Simulation summary

dissociative ionization of gaseous PF5 into PF4 + F⁺ + 2 e⁻ by electron impact
functional: ωB97M-V//ωB97X-D3(BJ)
remark: not checked against measurements
0 K thermochemical threshold energy: 23.00 eV

gas-phase ion-pair formation e⁻ + PtMe2 → PtMe⁻ + CH3⁺ + e⁻
functional: PBE0-D3(BJ)//ωB97X-D3(BJ)
remark: not checked against measurements
0 K thermochemical threshold energy: 11.27 eV

gas-phase ion-pair formation e⁻ + Hf(NMe2)2(NEtMe) → Hf(NMe2)(NEtMe)⁺ (rearranged) + NMe2⁻ + e⁻
functional: ωB97M-V//ωB97X-D3(BJ)
remark: not checked against measurements
0 K thermochemical threshold energy: 8.83 eV

dissociative ionization of gaseous MoCl(CO) into Mo(CO) + Cl⁺ + 2 e⁻ by electron impact
functional: B2GP-PLYP-D3(BJ)//ωB97X-D3(BJ)
remark: not checked against measurements
0 K thermochemical threshold energy: 17.77 eV

gas-phase dissociative ionization e⁻ + GeH3(NMe2) → GeH3⁺ + NMe2 + 2 e⁻
functional: r²SCAN-D4//ωB97X-D3(BJ)
remark: not checked against measurements
0 K thermochemical threshold energy: 10.88 eV

the gas-phase ion-pair formation e⁻ + CdH2 → CdH⁺ + H⁻ + e⁻
functional: B2GP-PLYP-D3(BJ)//ωB97X-D3(BJ)
remark: not checked against measurements
0 K thermochemical threshold energy: 10.01 eV

the gas-phase dissociative electron attachment e⁻ + RuOBr3 → RuBr3⁻ + O
functional: PBE0-D3(BJ)//ωB97X-D3(BJ)
remark: not checked against measurements
0 K thermochemical threshold energy: 0.43 eV

the gas-phase dissociative ionization e⁻ + C6H5F → C6H4F⁺ (SMILES Fc1[c]cccc1) + H + 2 e⁻, parent molecule: fluorobenzene
functional: ωB97M-V//ωB97X-D3(BJ)
0 K thermochemical threshold energy: 13.80 eV

dissociative attachment process e + CHF2Cl → H⁻ + CF2Cl in the gas phase
functional: r²SCAN-D4//ωB97X-D3(BJ)
remark: not checked against measurements
0 K thermochemical threshold energy: 3.38 eV

gas-phase electron-impact ion-pair formation e⁻ + (AlI3)2 → AlI3⁺ + AlI3⁻ + e⁻
functional: r²SCAN-D4//ωB97X-D3(BJ)
remark: not checked against measurements
0 K thermochemical threshold energy: 8.30 eV

gas-phase dissociative electron attachment e⁻ + Hf(MeCp)(NMe2) → Hf(MeCp) + NMe2⁻
functional: ωB97M-V//ωB97X-D3(BJ)
remark: not checked against measurements; a ground state's spin is unsure; spin-contaminated
0 K thermochemical threshold energy: 3.39 eV

gas-phase dissociative ionization e⁻ + Sn(O)Me2 → Sn(O)Me + CH3⁺ + 2 e⁻
functional: PBE0-D3(BJ)//ωB97X-D3(BJ)
remark: not checked against measurements
0 K thermochemical threshold energy: 12.19 eV

gas-phase ion-pair formation e⁻ + iPrCp → C8H10⁺ (SMILES CC(C)C1=CC=C[C]1) (rearranged) + H⁻ + e⁻, parent molecule: isopropylcyclopentadienyl radical
functional: PBE0-D3(BJ)//ωB97X-D3(BJ)
remark: not checked against measurements
0 K thermochemical threshold energy: 11.27 eV

the gas-phase dissociative electron attachment e⁻ + Si(OMe)(OEt) → Si(OEt)⁻ + OCH3
functional: ωB97M-V//ωB97X-D3(BJ)
remark: not checked against measurements
0 K thermochemical threshold energy: 4.44 eV

the gas-phase ion-pair formation e⁻ + WF5(OtBu) → WF4(OtBu)⁺ (as loosely held pieces) + F⁻ + e⁻
functional: PBE0-D3(BJ)//ωB97X-D3(BJ)
remark: not checked against measurements
0 K thermochemical threshold energy: 8.76 eV

gas-phase dissociative ionization e⁻ + SnH(OMe)2 → Sn(OMe)2 + H⁺ + 2 e⁻
functional: ωB97M-V//ωB97X-D3(BJ)
remark: not checked against measurements
0 K thermochemical threshold energy: 14.36 eV

the gas-phase dissociative electron attachment e⁻ + InMe2(NH3) → InMe(NH3) + CH3⁻
functional: PBE0-D3(BJ)//ωB97X-D3(BJ)
remark: not checked against measurements
0 K thermochemical threshold energy: 1.34 eV

dissociative attachment process e + CHCl2I → I⁻ + CHCl2 in the gas phase
functional: ωB97M-V//ωB97X-D3(BJ)
remark: not checked against measurements
0 K thermochemical threshold energy: -1.13 eV

the gas-phase dissociative electron attachment e⁻ + NBr3 → NBr2⁻ (as loosely held pieces) + Br
functional: r²SCAN-D4//ωB97X-D3(BJ)
remark: not checked against measurements
0 K thermochemical threshold energy: -1.30 eV

dissociative electron attachment to gas-phase AuCl(PF3) forming PF3⁻ and AuCl
functional: PBE0-D3(BJ)//ωB97X-D3(BJ)
remark: not checked against measurements
0 K thermochemical threshold energy: 2.61 eV

gas-phase DI process e⁻ + BH(OH) → 2e⁻ + BH⁺ + OH
functional: PBE0-D3(BJ)//ωB97X-D3(BJ)
remark: not checked against measurements
0 K thermochemical threshold energy: 15.35 eV

dissociative ionization of gaseous Rh(OAc)2 by electron impact to give Rh(OAc), rearranged OAc⁺ and 2 outgoing electrons
functional: ωB97M-V//ωB97X-D3(BJ)
remark: not checked against measurements
0 K thermochemical threshold energy: 11.65 eV

F⁻ + CH2C⁺ ion-pair channel of gas-phase CH2=CF under electron impact, parent molecule: 1-fluorovinyl radical
functional: CCSD(T)//ωB97X-D3(BJ)
remark: not checked against measurements
0 K thermochemical threshold energy: 11.81 eV

gas-phase dissociative ionization e⁻ + AlCl(NHtBu) → AlCl + NHtBu⁺ (rearranged) + 2 e⁻
functional: CCSD(T)//ωB97X-D3(BJ)
remark: not checked against measurements
0 K thermochemical threshold energy: 7.27 eV

gas-phase ion-pair formation e⁻ + SiCl2(OiPr) → SiCl(OiPr)⁺ + Cl⁻ + e⁻
functional: ωB97M-V//ωB97X-D3(BJ)
remark: not checked against measurements
0 K thermochemical threshold energy: 7.90 eV

gas-phase dissociative electron attachment e⁻ + SnH3(OSiMe3) → SnH2(OSiMe3) + H⁻
functional: r²SCAN-D4//ωB97X-D3(BJ)
remark: not checked against measurements
0 K thermochemical threshold energy: 2.33 eV

gas-phase dissociative ionization e⁻ + Pd(allyl)(OH) → Pd(allyl)⁺ + OH + 2 e⁻
functional: B2GP-PLYP-D3(BJ)//ωB97X-D3(BJ)
remark: not checked against measurements
0 K thermochemical threshold energy: 9.74 eV

the gas-phase dissociative electron attachment e⁻ + SiF3(NiPr2) → SiF2(NiPr2)⁻ + F
functional: PBE0-D3(BJ)//ωB97X-D3(BJ)
remark: not checked against measurements
0 K thermochemical threshold energy: 5.12 eV

gas-phase electron–MoHCl collision process yielding the MoCl⁺ fragment ion, a neutral H atom and 2 free electrons
functional: PBE0-D3(BJ)//ωB97X-D3(BJ)
remark: not checked against measurements
0 K thermochemical threshold energy: 10.50 eV

dissociative ionization of gaseous MoFCl into MoF + Cl⁺ + 2 e⁻ by electron impact
functional: r²SCAN-D4//ωB97X-D3(BJ)
remark: not checked against measurements
0 K thermochemical threshold energy: 17.10 eV

the gas-phase dissociative ionization e⁻ + CuCl(OH2) → Cu(OH2)⁺ + Cl + 2 e⁻
functional: PBE0-D3(BJ)//ωB97X-D3(BJ)
remark: not checked against measurements
0 K thermochemical threshold energy: 10.96 eV

dissociative electron capture by gaseous ZrH2F to give ZrH2⁻ and atomic fluorine
functional: CCSD(T)//ωB97X-D3(BJ)
remark: not checked against measurements
0 K thermochemical threshold energy: 6.15 eV